According to ωB97M-V/SMD//B3LYP-D4 with no outer waters, the aqueous conversion of [CeBr(H2O)8]²⁺ (tricapped trigonal prismatic, doublet) to [CeBr(H2O)6]²⁺ (pentagonal bipyramidal, doublet) (atom balance closed with H2O(liq)) (remark: not checked against measurements) has a standard Gibbs energy change at 25 °C of 19.7 kJ/mol.
According to LC-ωPBE-D3(BJ)/SMD//B3LYP-D4 with no outer waters, the aqueous conversion of [Hf(HO2)(OH)3(H2O)2] (distorted pentagonal bipyramidal, singlet, ligand bound by 1 O and 1 OH, protonated at coordinated O) to [Hf(O2)(OH)2(H2O)3] (pentagonal bipyramidal, singlet, ligand bound by 2 O) (balanced by liquid water; ligand, in any protonation state: peroxide) (remark: not checked against measurements) has a standard Gibbs energy change at 25 °C of -3.7 kJ/mol.
According to HSE06 (relaxed in HSE06), oxygen interstitial in a-InGaZnO4 (at a site where it rests at charge 0 as a peroxide ion, with O bonded to Ga at 2.04 Å, Zn at 2.16 Å, In at 2.27 Å, and O bonded to Ga at 2.06 Å, Ga at 2.15 Å, In at 2.42 Å) (remark: a learned potential made the glass; not checked against measurements, and a related check on crystals missed; the RPA puts such levels lower in energy; one site in one model) has a transition level below conduction band (0/-2) of 0.82 eV.
According to ωB97X-D3(BJ), gaseous FeCpH(CO)⁺ (quartet, rearranged, cation of: carbonyl(cyclopentadienyl)hydridoiron) has a shortest Fe-C distance of 1.922 Å and a shortest Fe-H distance of 2.528 Å.
At the r2SCAN meta-GGA level, a Ga atom (bonded to 5 O at 1.86 to 2.13 Å) in In-Ga-Zn oxide (amorphous, 4:2:3 metal atomic ratio) (quenched sample no. 6, free of defects) (remark: such values missed their lab check; a learned potential made the glass) shows a quadrupole coupling C_Q of ⁷¹Ga of -18.5 MHz and a field-gradient asymmetry η of 0.33.
At the B2GP-PLYP-D3(BJ)//ωB97X-D3(BJ) level, the gas-phase dissociative electron attachment e⁻ + ZnHI → ZnH + I⁻ (remark: not checked against measurements) shows a thermochemical threshold energy at 0 K of 0.48 eV.
According to r2SCAN+rVV10//rev-vdW-DF2, CHCHCHCHCH adsorbed on the Ru (10-11) facet (remark: the same calculation in rev-vdW-DF2 missed its lab check) has a formation energy (against CH4(g) and H2(g)) of 3.52 eV.
At the PBE0-D3(BJ) level, the gas-phase reaction HfCl4(NCMe) → HfCl4 + MeCN (NCMe: acetonitrile) shows a Hf-N distance to the leaving ligand in the reactant of 2.360 Å, a total Wiberg-Mayer bond order to the leaving ligand of 0.33, a relaxed force constant of the bond that breaks of 79 N/m, a Bader charge on the leaving ligand in the reactant of 0.05 e and an electronic dissociation energy to unrelaxed fragments of 103 kJ/mol.
According to r2SCAN+rVV10//rev-vdW-DF2, the reaction Cu(acac)2* → Cu(acac)* + acac* on Al-terminated θ-CuAl2(001) precovered with 2.7 C2H5 per nm² (1.83 nm² cell, acac: acetylacetonate) (remark: the same calculation in rev-vdW-DF2 missed its lab check on clean surfaces' barriers; the saddle has no imaginary mode on a rigid slab; the surface itself rearranges) has an energy of the transition state relative to the gas-phase reactant of -4.14 eV.
At the harmonic transition-state theory on optB88-vdW//rev-vdW-DF2 level, the reaction CH2CHCH* → CHCHCH* + H* on Ni-terminated δ-Ni2Si(100) (axes b < a < c) (remark: the same calculation in rev-vdW-DF2 missed its lab check on barriers) shows a log10 of the forward rate constant in s⁻¹ (200 °C) of 7.9, a log10 of the forward rate constant in s⁻¹ (300 °C) of 8.8, a log10 of the forward rate constant in s⁻¹ (400 °C) of 9.5 and a log10 of the backward rate constant in s⁻¹ (300 °C, per site at unit coverages) of 9.0.
At the CCSD(T)//ωB97X-D3(BJ) level, the gas-phase reaction e + CHI → CH + I⁺ + 2e (remark: a ground state's spin is unsure; spin-contaminated) shows a thermochemical threshold energy at 0 K of 12.89 eV.
At the harmonic transition-state theory on RPBE//rev-vdW-DF2 level, F–P bond cleavage in adsorbed PF, leaving F* and P*, on NiAl(110) with mixed Al/Ni termination (remark: the saddle is mainly another motion than the bond's breaking) shows a log10 of the forward rate constant in s⁻¹ (200 °C) of 7.9, a log10 of the forward rate constant in s⁻¹ (300 °C) of 8.8, a log10 of the forward rate constant in s⁻¹ (400 °C) of 9.4 and a log10 of the backward rate constant in s⁻¹ (300 °C, per site at unit coverages) of 2.4.